Calculated properties

crystal; symmetry; method; remark; result; expt.
Fr2PCl7; Fm-3m; HSE06; -; "theoretical minimum direct band gap 2.33 eV; theoretical band gap with SOC 1.84 eV; theoretical minimum vertical band gap in the presence of SOC 2.32 eV"; -
KFePaO5; C2/c; HSE06; -; theoretical minimum direct band gap 1.73 eV; -
Ba2NdSbO6; R-3; GW (G0W0 from r2SCAN); 4f levels left out; "theoretical minimum direct band gap 6.39 eV; QP weight at the VBM 0.77; Z(CBM) 0.83; theoretical band gap with SOC 6.33 eV; theoretical minimum vertical band gap in the presence of SOC 6.39 eV"; -
Sr2ZnNpO6; C2/m; HSE06; -; theoretical minimum direct band gap 3.77 eV; -
La4N2Se2S; C2/m; GW (G0W0 from r2SCAN); -; "theoretical minimum direct band gap 1.78 eV; QP weight at the VBM 0.76; Z(CBM) 0.79; theoretical band gap with SOC 1.76 eV; theoretical minimum vertical band gap in the presence of SOC 1.76 eV"; -
Al2O3; C2/c; HSE06; -; "theoretical minimum direct band gap 6.80 eV; theoretical band gap with SOC 6.81 eV"; "Al2O3 (phase not stated): band gap = 8.8 eV (approximate); Al2O3 (α, R-3c): band gap = 8.8 eV (300 K)"
HgAlBr4; P-1; HSE06; -; "theoretical minimum direct band gap 3.47 eV; theoretical band gap with SOC 3.30 eV; theoretical minimum vertical band gap in the presence of SOC 3.44 eV"; -
Cu2MnSnTe3S; Cm; HSE06; -; "theoretical minimum direct band gap 0.87 eV; theoretical band gap with SOC 0.81 eV"; -